First-principles data

monoclinic LaRhWO6 (C2/m, monoclinic) | r2SCAN+U | crystallographic density D_x: 7.34 g/cm3 | decomposition energy ΔE_d (compound minus competing phases): 59 meV per atom
MgCo2O4 (Fd-3m), temperature: 300 | DFT (r2SCAN) | κ_L,c(300 K) from DFT (r2SCAN) + phonon BTE: 64.19 W/m-K
Cd3Te2S (P3m1), (10-10) surface | r2SCAN+rVV10 | γ_surf: 0.48 J m⁻²
trigonal Ag2InRhO4 (P-31m, trigonal) | hybrid DFT (HSE06) | net magnetic moment μ: 0.00 μB per atom
trigonal Sc5O4 (P-3m1, trigonal) | isotropic Eliashberg theory in r2SCAN | superconducting T_c within the isotropic approximation to Eliashberg theory: 10.4 K
tetragonal magnesium silver antimonide (MgAgSb) (I-4c2, tetragonal), temperature: 300 | hybrid DFT (HSE06) | 4ph share of the total scattering rate of heat-carrying phonons at 300 K (HSE06 phonon BTE): 23.4 % | κ-weighted median phonon MFP (HSE06, BTE, 300 K): 10.0 nm
tetragonal MgBe4TeSe4 (I-4, tetragonal) | r2SCAN+rVV10 | bulk elastic modulus: 70 GPa
orthorhombic FeNi3B2 (Fmm2, orthorhombic) | DFT (r2SCAN) | G: 107 GPa | Young's modulus of elasticity: 282 GPa
orthorhombic Sr4Sn2Se9 (Pbam, orthorhombic) | r2SCAN+rVV10 | crystallographic density D_x: 5.18 g/cm3 | decomposition energy ΔE_d (compound minus competing phases): 4 meV per atom | cohesive energy per atom: 4.07 eV atom⁻¹ [observed: density = 5.2 g/cm³ (orthorhombic, 200 K, X-ray density)]
Nb5As4 (I4/m) | DFT (r2SCAN) | bulk elastic modulus: 116 GPa
triclinic Ga3OCl5 (P-1, triclinic), (010) slab | r2SCAN+rVV10 | γ_surf: 0.15 J m⁻²
rhombohedral Cs3Rb5(SH)4I4 (R3m, rhombohedral) | r2SCAN+rVV10 | G: 5 GPa | Young's modulus of elasticity: 13 GPa
rhombohedral Mn2AlHf2N5 (R3m, rhombohedral) | DFT (r2SCAN) | mean atomic volume: 11.9 Å³/atom
tetragonal Ba4Fe4O11 (I4/mmm, tetragonal) | DFT (r2SCAN) | bulk elastic modulus: 121 GPa
orthorhombic MgV2Ir3Sb3 (Imm2, orthorhombic) | DFT (r2SCAN) | mean atomic volume: 18.9 Å³/atom
hexagonal Ba3P (P6_3/mcm, hexagonal), (10-10) slab | r2SCAN+rVV10 | WF: 2.44 eV
orthorhombic LiB4 (Immm, orthorhombic) | DFT (r2SCAN) | spectral width of the hyperbolic region: 1.36 eV | C*: 1 | color coordinate L*: 79 | red–green coordinate a*: 1 | b*: 0.0 | plasma energy (minimum over polarisation directions): 5.01 eV
orthorhombic Ca2In2O5 (Pnma, orthorhombic) | hybrid DFT (HSE06) | computed energy gap: 2.68 eV
orthorhombic Cs3CuSn4 (Pmmn, orthorhombic), temperature: 300 | hybrid DFT (HSE06) | lattice thermal conductivity along the c axis at 300 K (BTE, HSE06): 0.62 W/m-K
Ni3InGa2 (P-6m2) | phonons alone in r2SCAN, at 300 K | r2SCAN electron mean free path at 300 K: 18.3 nm
HgGa2Si6Se2 (P-3m1) | r2SCAN+rVV10 | formation energy per atom: -0.22 eV atom⁻¹
rhombohedral Mg3MoO6 (R3, rhombohedral), (10-17) slab | DFT (r2SCAN) | γ_surf: 1.12 J m⁻²
Si2Te3 (R3), temperature: 300 | DFT (r2SCAN) | proportion of heat-carrying phonon scattering due to four-phonon interactions in an r2SCAN BTE calculation at 300 K: 38.3 % | cutoff MFP giving half of the total lattice thermal conductivity at 300 K by the BTE with the r2SCAN meta-GGA: 29.6 nm
triclinic Hf4TiSn3O16 (P1, triclinic) | DFT (r2SCAN) | formation energy per atom: -2.98 eV atom⁻¹
rhombohedral NiSn(BO3)2 (R-3, rhombohedral), pair: Ni Sn | a learned potential | energy above the parent crystal of the most favorable other chemical ordering, from a machine-learning interatomic potential in cells optimized by it and not by DFT (smallest cells, or any if clearly below the parent): 30 meV per atom
tetragonal Fe2BiO (I4_1/amd, tetragonal) | DFT (r2SCAN) | plasma frequency anisotropy ω_p,mid/ω_p,max along the principal axes: 1 | flat-surface absorptance averaged over the solar spectrum: 41 % | visible light transmittance of a film 10 nm thick: 20 % | plasmonic FOM (−Re ε/Im ε) at 633 nm: 0.05 | reflectance R at λ = 633 nm: 57 % | ΔR between polarizations at 633 nm: 1 points
tetragonal Li2LaAlSe4 (I-42m, tetragonal) | DFT (r2SCAN) | net magnetic moment μ: 0.00 μB per atom
trigonal CsHg2AlTe4 (P3_121, trigonal) | DFT (r2SCAN) | net magnetic moment μ: 0.00 μB per atom
CdZnAs4 (P41), temperature: 900, bands: hse06, doping: 19 | r2SCAN's bands fitted to HSE06's (with spin-orbit coupling) | signed HSE06+SOC energy gap of the underlying bands (negative = overlap): 1.56 eV
K2SiS4 (P-1) | DFT (r2SCAN) | crystallographic density D_x: 1.88 g/cm3 | decomposition energy ΔE_d (compound minus competing phases): 31 meV per atom | cohesive energy per atom: 3.69 eV atom⁻¹
MoO3 (P31m) | r2SCAN+rVV10 | crystallographic density D_x: 3.93 g/cm3 | decomposition energy ΔE_d (compound minus competing phases): 27 meV per atom | cohesive energy per atom: 5.70 eV atom⁻¹ [observed: MoO3 (molybdite, Pnma): density = 4.71 g/cm³ (299 K, X-ray density); MoO3 (rhombic, Pnma): cohesive energy = 5.5367 eV per atom (0 K)]
Bi6RuO12 (R-3), temperature: 300 | Boltzmann equation in PET-MAD, on a structure that the potential relaxed and DFT didn't | average fractional linewidth Γ/ω at T = 300 K from the phonon BTE with an ML potential: 8.14 %